Simulation summary

crystal & space group & system & theory & volume [Å³/atom] \\
\hline
AsCdMg$_{2}$P & Pmm2 & m/n superlattice, m = 3, n = 3 & MACE-MPA-0 (machine-learned potential) & 21.1 \\